reaction Ni(iPr-dad)2(g) + 6 SiH2Cl2(g) → NiSi2(s) + iPr-dad(g) + 4 SiHCl3(g) + CH3CHCH2(g) + CH2CCH2(g) + 2 HCN(g) + 6 H2(g), iPr-dad: 1,4-diisopropyl-1,4-diazabutadiene; RPBE//rev-vdW-DF2 (remark: this method missed its lab check, putting depositions too far uphill); electronic reaction energy 3.41 eV; reaction free energy with each gas at 1 bar (200 °C) -2.97 eV; reaction free energy with each gas at 1 bar (300 °C) -4.10 eV; reaction free energy with each gas at 1 bar (400 °C) -5.23 eV
gaseous HCOOMe, name: methyl formate; ωB97M-V//ωB97X-D3(BJ) (remark: the ion is at best metastable); O 2p share of the extra electron's orbital in the fragmented anion 84 %; H 1s share of the extra electron's orbital in the fragmented anion 13 %; root-mean-square radius of the extra electron's orbital in the fragmented anion 1.3 Å
CH3-functionalized a-SiO2 with 4.1 Si-CH3 sites per nm², Si atom (in a molecule with no bond to the surface; bonded to 2 H and 2 N) of intact adsorbed SiH2(NEt2)2, adsorption density 0.69 nm⁻²; HSE06 ΔSCF on r2SCAN+rVV10 geometries (remark: its lab check passed, but had no case like this; one small patch, and a learned potential made the glass); core-level Si 2p3/2 binding energy (from the vacuum level of the adsorbate-free surface, calibrated to one measured line) 105.39 eV; core-level Si 2p3/2 binding-energy shift (relative to the substrate's own line) -2.72 eV
cubic gallium monoarsenide (GaAs) (F-43m), O_As substitutional defect at a 30° Shockley partial with As core, Burgers vector 1/6⟨112⟩, line along ⟨110⟩, glide plane (111), core structure: glide set, with its core atoms paired along the line, one defect per 16.0 Å of line; HSE06 on r2SCAN geometries (remark: not checked against measurements); most stable charge state (at the core, Fermi level at mid-gap) -1 e; most stable charge state (in the bulk, Fermi level at mid-gap) 1 e; transition level above the bulk valence band (+1/-1, in the bulk) 0.96 eV
ZrB2 (P6/mmm), Ni on B's site; optB86b-vdW on r2SCAN geometries (remark: not checked against measurements; may not be converged with the cell's size); solution energy (against bulk Ni and bulk B) 2.03 eV
β-trisilicon tetranitride (P63/m), interstitial Rh, total spin moment of 2 μB in the +1 charge state and 1 μB in the 0 charge state; HSE06 (remark: such values missed their lab check); emission width at 0 K (electron capture at charge +1) 0.54 eV; emission width at 0 K (hole capture at charge 0) 0.57 eV
reaction MoO2(acac)2* → MoO2(acac)* + acac* on Mo(321), acac: acetylacetonate; harmonic transition-state theory on rev-vdW-DF2 (remark: this method missed its lab check on barriers; the barrier may be far too high, as the path may not begin at the reactant's lowest pose; the saddle is mainly another motion than the bond's breaking); log10 of the forward rate constant in s⁻¹ (200 °C) -1.8; log10 of the forward rate constant in s⁻¹ (300 °C) 0.7; log10 of the forward rate constant in s⁻¹ (400 °C) 2.5; log10 of the backward rate constant in s⁻¹ (300 °C, per site at unit coverages) -18.7; log10 of the reaction probability per collision from the gas (300 °C) 0.0
gaseous AuCl3, name: gold trichloride; PBE0-D3(BJ)//ωB97X-D3(BJ) (remark: not checked against measurements; an electronic state is unsure); vertical ionization energy 10.69 eV
wet chemical oxidation of the Ga-As bond in GaAs (cluster model GaCl2(H2O)-AsH2) by aqueous H2O2, stepwise oxidation mechanism, 3 additional explicit waters, etchant concentration 1 mol/L; r2SCAN-D4/SMD//B3LYP-D4 (remark: this method missed its lab check; the change with temperature is unreliable; B3LYP-D4 and ωB97M-V disagree, so the saddle may be misplaced; the metal has fewer neighbors than in many solids, so may react far more easily than its film; the metal may hold too few waters; ωB97M-V's barriers on metals are below measured ones); log10 of the Eyring rate per bond in s⁻¹ (80 °C, 1 mol/L of etchant) 4.9
bimolecular gas-phase exchange TiI4 + Zn(C2H5)2 → Ti(C2H5)I3 + Zn(C2H5)I; r2SCAN-D4//ωB97X-D3(BJ) (remark: not checked against measurements); reaction enthalpy at 298 K -29.4 kJ/mol
TiN (100), bare, reaction Mo(cht)(CO)3 → C10H7MoO3* + H* (by C-H scission, on the surface's metal atoms; Mo(cht)(CO)3 = tricarbonyl(cycloheptatriene)molybdenum) at a full inhibitor layer of butanethiol (bound by BuSH → C4H9S* + ½ H2; 5.6 per nm²), 1.78 nm² slab cell, gas phase at 10 Pa; transition-state theory on optB88-vdW//r2SCAN+rVV10 (remark: not checked against measurements; from a constrained structure, not a true saddle; its electronic state is in doubt; other bonds change too; the inhibitors move aside, over an unknown barrier; the reference layer relaxed to a lower form; with estimated vibrations); log10 of the rate constant of the reaction from the adsorbed state in s⁻¹ (250 °C) -57.1
gaseous Al(OH)3⁺, doublet, cation of: trihydroxoaluminium; ωB97X-D3(BJ); zero-point energy 1.068 eV; lowest harmonic wavenumber 176 cm-1; highest harmonic wavenumber 3992 cm-1
reaction Si2Cl6* → SiCl2SiCl3* + Cl* on Si-terminated CoSi2(111) precovered with 2.0 Co(Cp) per nm², in-plane cell area 1.49 nm²; rev-vdW-DF2 (remark: the barrier may be too low, as DFT didn't follow the whole path); Si-Cl distance in the transition state (breaking bond) 2.62 Å; magnitude of the transition state's imaginary frequency (rigid slab) 108 cm-1; net Bader charge on the adsorbate in the transition state -0.89 e; zero-point correction to the forward barrier -0.06 eV
cubic aluminium (Al) (Fm-3m), Nb substituting for Al at an intrinsic stacking fault (ISF) on (111); r2SCAN (VASP) (remark: not checked against measurements; the reference site may not be converged); segregation energy (on the site nearest the fault plane, negative if bound) -0.130 eV
aqueous cleavage of the Si-O bond of Si(OH)2-O in the ring Si(OH)2O(Si(OH)2O)3 (a cluster model of SiO2) by OH⁻, with 3 extra explicit water molecules and 1 M etchant, via an associative route; PBE0-D3(BJ)/SMD//B3LYP-D4 (remark: this method missed its lab check; the change with temperature is unreliable); log10 of the Eyring rate per bond in s⁻¹ (80 °C, 1 mol/L of etchant) 3.8
Y_Hf–V_O pair at the 180° domain wall lying in the (100) plane of the polar o-phase (Pca2₁) of HfO2, with the tetragonal pattern reversed and the polar layers in register, charge +1, defect at (0, 0, 0) and (-0.25, -0.25, 0.25) of the non-polar parent's cell, 3-fold O site, one defect per 51 Å² of wall; HSE06 on r2SCAN+rVV10 geometries (remark: not checked against measurements; uncorrected for its images' field, which can attract the wall); size of its energy difference between the two domains 0.001 eV
wurtzite-structure AlN containing 25 at.% calcium and 25 at.% hafnium relative to total cations, no applied stress, one SQS realization with cell contents Al24Ca12Hf12N48; r²SCAN (remark: the same calculation in r2SCAN+rVV10 missed its lab check); optical permittivity perpendicular to c 5.15; optical permittivity along c 5.35
amorphous Ga-Zn oxide (Ga:Zn = 5:1), Ga atom (bonded to 4 O; 2.99 Å from the defect) at interstitial H (charge -1; as H on metal; nearest metals Ga at 1.6 Å, Ga at 2.1 Å, Ga at 3.0 Å, Ga at 3.1 Å and Zn at 3.3 Å); HSE06 on r2SCAN geometries (remark: such values missed their lab check; a learned potential made the glass; usually not the lowest form at this charge; includes a lasting rearrangement of the glass); quadrupole coupling C_Q of ⁷¹Ga 15.1 MHz
B-substituted m-phase Hf0.5Zr0.5O2 (P21/c) with a B cation fraction of 12.5% and a compensating O-vacancy fraction of 3.12%, no applied stress, one SQS realization with cell contents Hf14Zr14B4O62; r2SCAN+rVV10 (remark: not checked against measurements); Hill bulk modulus 184 GPa; Hill shear modulus 84 GPa
CsCl-type IrAl(110) with 7.9 C/nm² at its interface with another CsCl-type IrAl(110), layers listed bottom to top, close-packed directions aligned; PBEsol (remark: the same calculation in r2SCAN missed its lab check; an idealized interface; the parted faces rebuild; a lower structure may exist); work of separation (at the weakest cut) 3.21 J/m²
Mg_Al–Hf_Al complex at a (10-10)-oriented 180° domain wall in wurtzite-phase AlN, IDB* inversion domain boundary, zigzag, net defect charge 0e, x, y, z = (0.333, 0.667, 0) and (-0.333, 0.333, -0.5) in the nonpolar parent phase, one defect in every 93 Å² of boundary; LDA on r2SCAN+rVV10 geometries (remark: not checked against measurements); binding energy to the wall (positive if they attract) 0.051 eV; size of its energy difference between the two domains 0.072 eV
product complex for the gas-phase silylation reaction RhCl(PF3)2 + Si2H6 → Rh(SiH3)(PF3)2 + SiH3Cl, singlet spin state; ωB97X-D3(BJ); P-Si Mayer bond order (additional bond between the two reactants) 0.13; total Hirshfeld charge on the first reactant's atoms 0.13 e
gaseous ZrF; r2SCAN-D4//PBE0-D3(BJ) (remark: a ground state's spin is unsure); energy of the quartet relative to the doublet -9.5 kJ/mol
α-beryllium monoxide, Ti dopant on a Be site; r2SCAN with HSE06 band edges (remark: such peaks were too low in GaN; this method missed its lab check on levels); emission peak if radiative (hole capture at charge 0) 4.41 eV
amorphous Al2O3 bearing 7.2 OH groups per square nanometer, surface O atom (bonded to H and 2 Al; donating an H bond to O; 1.3 Å below the surface's top heavy atom); PBEsol ΔSCF on r2SCAN+rVV10 geometries (remark: one small patch, and a learned potential made the glass; the surface is metastable, as it has a lower form); core-level O 1s binding energy (from the vacuum level, calibrated to one measured line) 537.29 eV; core-level O 1s binding-energy shift (relative to the substrate's own line) 1.25 eV
Hf0.5Zr0.5O2:Ba (Pca2₁, 3.12% cation-site substitution, 1.56% of O sites vacant for charge balance), (001) epitaxial film, -1% biaxial strain, alloy modeled by one Zr16Hf15BaO63 SQS; LDA (remark: not checked against measurements); mean static permittivity (at fixed strain) 22.4; static permittivity normal to the film (at fixed strain) 24.0; mean optical permittivity 5.32; static permittivity along the long axis a (at fixed strain) 19.8; static permittivity along b (at fixed strain) 23.4; static permittivity along the polar axis c (at fixed strain) 24.0
amorphous HfO2 with 6.7 OH per nm², reaction O-H* + MoOF4 → O-MoOF3* + HF, 1.19 nm² cell; r2SCAN+rVV10 (remark: one patch of a glass that a learned potential made; the saddle covers only part of the step); H-F distance at the transition state (a bond that the reaction forms) 2.32 Å; Mo-O distance at the transition state (a bond that the reaction forms) 1.96 Å; O-H distance at the transition state (a bond that the reaction breaks) 0.96 Å; Mo-F distance at the transition state (a bond that the reaction breaks) 1.94 Å; lower bound on the transition state's imaginary frequency 269 cm-1; zero-point correction to the transition-state energy (relative to the separated reactants) -0.06 eV
polar dissociation of an isolated GeF2Br2 molecule to GeF2Br⁺ and Br⁻ by electron impact; r2SCAN-D4//ωB97X-D3(BJ) (remark: not checked against measurements); thermochemical threshold energy at 0 K 9.19 eV
gas-phase dissociative electron attachment e⁻ + Ni(C2Me2)(CO)3 → Ni(C2Me2)(CO)2⁻ + CO, C2Me2: 2-butyne; B2GP-PLYP-D3(BJ)//ωB97X-D3(BJ) (remark: not checked against measurements; the double hybrid and the other functionals disagree); thermochemical threshold energy at 0 K 1.33 eV
hexagonal Al3Y (P63/mmc); RPBE (remark: not checked against measurements); Schottky defect formation energy per formula unit (defects far apart) 5.92 eV; antisite pair formation energy (defects far apart) 4.03 eV; Al Frenkel pair formation energy (defects far apart) 4.49 eV; Y Frenkel pair formation energy (defects far apart) 6.27 eV
initially clean bixbyite In2O3(111) after adsorption of 3.4 HBr/nm², reaction HBr(g) → HBr(surface, split or whole), surface area of 1.78 nm² per cell; RPBE//r2SCAN+rVV10 (remark: not checked against measurements); mean reaction energy (from zero up to this coverage) -1.41 eV; mean reaction energy (from 1.7 per nm² up to this coverage) -0.87 eV
a-In-Ga-O (cation ratio In:Ga = 1:5), Ga atom (bonded to 5 O at 1.92 to 2.03 Å), quenched sample no. 1, free of defects; r²SCAN (remark: such values missed their lab check; a learned potential made the glass); quadrupole coupling C_Q of ⁷¹Ga 19.6 MHz; field-gradient asymmetry η 0.73